- Ce-doped polar orthorhombic HfO2 (Pca2₁) with Ce on 12.5% of cation sites, (111) film at +2% biaxial strain, one quasi-random Hf28Ce4O64 cell, lowest unconstrained path found for polarization reversal in 32 formula units: DFT-PBEsol (remark: not checked against measurements) switching barrier 29.9 meV per formula unit
- H-terminated Si(110) (one H per surface Si atom), ordered monolayer of the alkyne C14H26 (Si-H* + R-C≡CH → Si-CH=CHR*, R = dodecyl), 3.19 molecules per nm², 2 per cell: rev-vdW-DF2 number of gauche bonds in the tails 0 per cell, mean number of bonds to the surface 1 per molecule, mean bond length from the molecule's C to the surface's Si 1.87 Å
- quartz (silica) in P3_221, no. 154, Tc-on-Si substitution, charge 0, spin 1/2, about C2 symmetry, nucleus: O with 1 Si at 1.62 Å and 1 Tc at 1.85 Å, 1.85 Å from the atom with the most spin, mean of 2 alike: hybrid DFT (HSE06) (remark: the ground state is unsure) principal ¹⁷O hyperfine value (smallest in size) 7.21 MHz, principal ¹⁷O hyperfine value (middle in size) 9.95 MHz, principal ¹⁷O hyperfine value (largest in size) -21.1 MHz, core-polarization part of the isotropic ¹⁷O hyperfine coupling 6.42 MHz
- IrSi (iridium monosilicide) in Pnma, no. 62, Cu diffusion by exchange with a vacancy, on Ir's site, paired with a vacancy of Ir, axes b < a < c: DFT (r2SCAN) Bader charge of Cu (at the transition state) 0.08 e, magnetic moment of Cu (at the transition state) 0 μB, relaxation volume (at the transition state) -2.2 Å³, shortest Cu-Si distance (at the transition state) 2.40 Å, shortest Cu-Ir distance (at the transition state) 2.69 Å
- SiO2 on polar-face Al0.25Ga0.75N, Ga dangling bond (backed by three N) with Si in place of the Ga (charge +2; 1.6 Å into the Al0.25Ga0.75N from the interface at the metal face (0001) of Al0.25Ga0.75N; nearest its centre are Si at 0.0 Å, N at 1.7 Å and N at 1.7 Å) in a stack: PBEsol on HSE06 geometries (remark: atoms' shifts narrowly missed their lab check; one small model of the interface) initial-state Ga 2p binding-energy shift caused by the defect (one atom 2.7 Å from the defect's centre) 1.19 eV, initial-state Al 2p binding-energy shift caused by the defect (one atom 3.2 Å from the defect's centre) 1.07 eV, initial-state Ga 2p binding-energy shift caused by the defect (mean over 2 atoms 3.2 Å from the defect's centre) 0.91 eV, initial-state Ga 2p binding-energy shift caused by the defect (one atom 3.3 Å from the defect's centre) 1.08 eV, initial-state Al 2p binding-energy shift caused by the defect (one atom 3.4 Å from the defect's centre) 1.02 eV, initial-state Ga 2p binding-energy shift caused by the defect (one atom 3.4 Å from the defect's centre) 0.96 eV
- AlN (aluminum nitride), Hf-on-Al substitution neighboring a Hf-on-Al substitution, charge -1, spin 1/2, about Cs symmetry, nucleus: Al with 4 N at 1.83 to 1.91 Å, 3.01 Å from the atom with the most spin: DD-PBE0 on HSE06 geometries (remark: the isotropic part lacks core polarization) isotropic ²⁷Al hyperfine coupling a 9.73 MHz, axial ²⁷Al hyperfine coupling b (A∥ = a + 2b) 1.49 MHz
- Ru(0001), with a quarter layer of O in hcp hollows (2×2), band of the antisymmetric C-H stretch of CH3 bonded to Al (2 modes per cell) at the reacting site after the step AlMe3 → AlMe2* + Me*, 1.0 nm² cell: DFT-PBEsol (remark: the product may have lower forms) mean length of the stretching bonds 1.104 Å
- C_Si defect near the SiO2/4H-SiC interface, polar-face model 3, 3.2 Å into the 4H-SiC from interface 1, the Si face, (0001), of 4H-SiC against SiO2, at a site bonded to 4 C: HISS (remark: one site in one model; the same calculation in HSE06 missed its lab check) effective correlation energy U (charge 0) 2.95 eV
- an O vacancy near the interface of SiO2 on Si0.75Ge0.25(001) strained to Si, 5.6 Å into the amorphous SiO2 from interface 1: HISS (remark: one site in one model; shallow levels aren't counted) stable charge across the gap of Si0.75Ge0.25 0.00 e
- a free-standing (111) film of 6 cation layers cut from polar orthorhombic (Pca21) ZrO2, polar axis c, with 1 × (OH⁻ added on the positive face and H⁺ added on the negative face), doped with 2 Gd for Zr and 1 O vacancy per 46 Å² cell, dopants in the middle layers: r2SCAN on r2SCAN+rVV10 geometries (remark: not checked against measurements; the doped film is only metastable; sensitive to the arrangement of H; its sign can depend on which middle layer the dopants took) change on doping in the vacuum-level step (polarization's positive face minus polarization's negative face) 0.54 eV
- hexagonal La2O3 in P-3m1, Hf on La's site next to Y on La's site, charge 0, spin 1/2, about C1 symmetry, nucleus: O with 1 Y at 2.22 Å and 3 La at 2.34 to 2.38 Å, 4.45 Å from the atom with the most spin, mean of 2 alike: r2SCAN on HSE06 geometries (remark: in a test radical the isotropic part was over 25% off the all-electron value) isotropic ¹⁷O hyperfine coupling a -4.89 MHz, axial ¹⁷O hyperfine coupling b (A∥ = a + 2b) -3.89 MHz
- Mo (molybdenum) in Im-3m, no. 229, randomly distributed substitutional Ga on Mo sites, 3.0 per 100 lattice sites, atoms at rest, averaged over directions: LDA + Kubo-Greenwood on PBEsol geometries residual resistivity 19.2 μΩ cm, residual resistivity per defect concentration 6.4 μΩ cm per % of sites
- 4H-silicon carbide, vanadium-on-Si substitution neighboring a Mg-on-Si substitution, 4H polytype, charge +1, spin 1, on the hexagonal site of Si and the quasi-cubic site of Si, about Cs symmetry, nucleus: Si with 4 C at 1.86 to 1.89 Å, 1.86 Å from the atom with the most spin, mean of 2 alike: r2SCAN on HSE06 geometries (remark: the isotropic part lacks core polarization) isotropic ²⁹Si hyperfine coupling a 10.7 MHz, axial ²⁹Si hyperfine coupling b (A∥ = a + 2b) -0.62 MHz
- adsorbate-free Rh (111) facet, surface Rh atom (bonded to 9 Rh, and to Cl and Si of the adsorbate; 0.1 Å above the adsorbate-free surface's top heavy atom) beside reacted SiHCl3 (split into Cl2Si (on Rh), H (on Rh) and Cl (on Rh)), coverage 1.01 per nm²: RPBE ΔSCF on r2SCAN+rVV10 geometries (remark: its lab check passed, but had no case like this; other products may be lower) core-level Rh 3d5/2 binding energy (from the Fermi level, calibrated to one measured line) 306.94 eV, core-level Rh 3d5/2 binding-energy shift (relative to the substrate's own line) -0.28 eV
- m-zirconia, O-site vacancy neighboring a Sr-on-Zr substitution, charge +1, spin 1/2, on the O site with 3 Zr at a mean 2.09 Å, about C1 symmetry, nucleus: Zr with 7 O at 2.02 to 2.38 Å, 2.34 Å from the atom with the most spin: hybrid DFT (HSE06) (remark: this charge is never the stable one) quadrupole coupling eQVzz/h of ⁹¹Zr -35.8 MHz, field-gradient asymmetry η 0.71, net spin on the atom (in its Voronoi cell) -0.010 electrons, net s spin on the atom (in its PAW sphere) -0.003 electrons, net d spin on the atom (in its PAW sphere) -0.008 electrons
- PtAl2 (platinum dialuminide) in Fm-3m, no. 225, Pd diffusion by exchange with a vacancy, on Al's site, paired with a vacancy of Al: DFT (r2SCAN) Bader charge of Pd (at the transition state) -0.46 e, magnetic moment of Pd (at the transition state) 0 μB, relaxation volume (at the transition state) -2.0 Å³, shortest Pd-Pt distance (at the transition state) 2.59 Å, shortest Pd-Al distance (at the transition state) 2.59 Å
- rearranged form of bare C54-TiSi2(001), after adsorbing 11.5 N per nm², removal of one surface atom as Ti(g), 1.57 nm² cell: rev-vdW-DF2//r2SCAN+rVV10 (remark: not checked against measurements; a rebuilt layer, which a real surface needn't reach; an upper bound) removal energy (at the easiest site found, with any ligands taken from the surface) 6.82 eV
- third intermediate (INT3) in the aqueous H3PO4 cleavage of the Si-N bond of SiF3-NHSiF3, a silicon nitride cluster model, 3 further explicit waters, etchant at 1 mol/L, associative path; at this point: adduct: B3LYP-D4/C-PCM Si-N distance (bond to the leaving group) 2.002 Å
- a-In–Ga–Zn–O with cation ratio In:Ga:Zn = 3:1:2, O atom (bonded to 2 In and 2 Zn; 2.87 Å from the defect) at an O vacancy holding one H (charge -1; as H on metal; the missing O was bonded to 3 In; nearest metals In at 1.9 Å, In at 2.2 Å, In at 2.2 Å, Zn at 3.5 Å and Zn at 3.5 Å): DFT (r2SCAN) (remark: not checked against measurements; a learned potential made the glass; it may ionize in a larger cell; metals trap two of the electrons, and in HSE06 such forms are almost never as stable as charge +1; includes a lasting rearrangement of the glass; without the cell's charged background, about 0.2 eV higher per unit of positive charge; with the core hole its sign may differ) initial-state O 1s binding-energy shift (relative to its element's mean in the defect-free film) -0.15 eV, initial-state O 1s binding-energy shift (relative to the same atom without the defect) 0.05 eV
- Ca/Ti co-substituted AlN in the layered hexagonal phase, kept flat, with cation-site fractions of 16.7% and 16.7%, respectively, clamped to the wurtzite phase's (0001) plane at -1% biaxial strain, one quasi-random Al32Ca8Ti8N48 cell: HSE06 on r2SCAN+rVV10 geometries (remark: not checked against measurements) energy relative to the wurtzite film 405.3 meV per formula unit
- HF-mediated cleavage, with HCl, of the Si–O bond in the SiO_xN_y cluster Si(NH2)2(OH)–OSiH3 in aqueous solution, 3 further explicit waters, etchant at 1 mol/L, its parts already together, associative path: ωB97M-V/SMD//B3LYP-D4 (remark: this method missed its lab check; probably overstates the barrier, as another protonated group would leave first; another path, with a much lower barrier, may be taken instead) Gibbs energy barrier at 25 °C (largest rise from the reactants or any minimum reached first) 29.3 kJ/mol, log10 of the Eyring rate per bond in s⁻¹ (25 °C, 1 mol/L of preassociated etchant) 7.7
- Cu(110) (clean surface), ordered monolayer of the phosphonic acid C18H39O3P (R-PO(OH)2 → RPO3H* + ½ H2, R = octadecyl): rev-vdW-DF2 (remark: this kind of calculation missed its lab check) packing density with the lowest energy per molecule (out of 3.19, 3.72 and 4.46) 4.46 molecules/nm²
- gas-phase dissociative ionization e⁻ + MoCl4(OMe) → MoCl3(OMe)⁺ + Cl + 2 e⁻: CCSD(T)//ωB97X-D3(BJ) (remark: not checked against measurements; some of this molecule's thresholds have a large triples correction) thermochemical threshold energy at 0 K 10.42 eV
- m-hafnium oxide, In-on-Hf substitution neighboring a C-on-O substitution, charge 0, spin 1/2, on the O site with 3 Hf at a mean 2.08 Å, about C1 symmetry, nucleus: O with 3 Hf at 2.13 to 2.18 Å and 1 In at 2.42 Å, 2.87 Å from the atom with the most spin: hybrid DFT (HSE06) (remark: the sign means little, as η is near 1) quadrupole coupling eQVzz/h of ¹⁷O -0.54 MHz, field-gradient asymmetry η 0.93
- gaseous MoCpH(CO)2, name: dicarbonyl(cyclopentadienyl)hydridomolybdenum: binary-encounter-Bethe (BEB) theory on G0W0 levels//ωB97X-D3(BJ) (remark: not checked against measurements; a ground state's spin is unsure) total electron-impact ionization cross section at 8 eV 0.251 Å², total electron-impact ionization cross section at 10 eV 1.15 Å², total electron-impact ionization cross section at 12 eV 2.63 Å², total electron-impact ionization cross section at 15 eV 5.03 Å², total electron-impact ionization cross section at 20 eV 10.2 Å², total electron-impact ionization cross section at 30 eV 17.6 Å²
- reaction Al(C2H5)2(dmap)* → Al(C2H5)2* + dmap* on Al/Cu-terminated θ-CuAl2(101), dmap: 1-dimethylamino-2-propoxide: harmonic transition-state theory on RPBE//rev-vdW-DF2 log10 of the forward rate constant in s⁻¹ (200 °C) 4.4, log10 of the forward rate constant in s⁻¹ (300 °C) 5.8, log10 of the forward rate constant in s⁻¹ (400 °C) 6.8, log10 of the backward rate constant in s⁻¹ (300 °C, per site at unit coverages) 5.1, log10 of the reaction probability per collision from the gas (300 °C) -13.6
- clean Cu2O(111) slab, surface Cu atom (bonded to O, and to Cl of the adsorbate; 0.7 Å below the adsorbate-free surface's top heavy atom; Cu-O 1.85 Å, Cu-adsorbate Cl 2.10 Å) beside reacted Si(nPr)Cl3 (split into C3H7Cl2Si (on Cu and O) and Cl (on Cu)), coverage 0.81 per nm²: PBEsol ΔSCF on r2SCAN+rVV10 geometries (remark: its lab check passed, but had no case like this; another termination may be more stable; the surface is metastable, as it has a lower form; includes a rearrangement of the slab; other products may be lower; less sure for a transition metal in a compound) core-level Cu 2p3/2 binding-energy shift (relative to the substrate's own line) 0.30 eV
- niobium cluster (n = 4) on a bare GaN(10-10) substrate, lowest flat-lying form: r2SCAN+rVV10 (remark: the flat form isn't level) shortest Nb-Nb distance within the cluster 2.53 Å, shortest distance to a surface N atom 1.89 Å, net Bader charge on the cluster 2.70 e, net Hirshfeld spin moment on the cluster 1.8 μB, adhesion energy against the free cluster frozen in this shape (positive if bound) 13.25 eV
- a bilayer of GaSe-type GaInS2 (S-In-Ga-S from the bottom) on SnSe2 in AbC BaaB stacking, sites lettered from the bottom, anions in capitals, strained to a common lattice: HSE06 on r2SCAN+rVV10 geometries (remark: not checked against measurements) valence band maximum relative to the vacuum above (at 0.22 of the way from Γ to M) -6.058 eV, share of the valence band maximum on layer 1 from the bottom 100 %, share of the valence band maximum on layer 2 from the bottom 0.00 %, conduction band minimum relative to the vacuum above (at M) -4.688 eV, share of the conduction band minimum on layer 1 from the bottom 98 %, share of the conduction band minimum on layer 2 from the bottom 2 %
- antipolar orthorhombic (Pbca) ZrO2 with Ce on 6.25% of the cation sites, clamped to the polar phase's (001) plane at +2% biaxial strain, in its own lowest orientation, one quasi-random Zr30Ce2O64 cell: HSE06 on r2SCAN+rVV10 geometries (remark: not checked against measurements) energy relative to the polar Pca21 film -3.7 meV per formula unit
- aqueous [WF3(OH)3]²⁻ ion, octahedral, triplet: B3LYP-D4/C-PCM with 12 explicit outer waters mean bond length from W to F 2.057 Å, mean bond length from W to hydroxide 2.007 Å, number of hydrogen bonds donated to the outer waters 3, number of hydrogen bonds accepted from the outer waters 10
- otherwise H-saturated Ge(110), reaction GeCl2(g) → GeCl2* (addition to dangling bonds; the Ge atom bridges the two sites) at two bonded surface atoms (bare Ge and bare Ge), 1.36 nm² cell: r2SCAN+rVV10 length of the new Ge-Ge bond in the product (shorter of two) 2.48 Å, length of the new Ge-Ge bond in the product (longer of two) 2.48 Å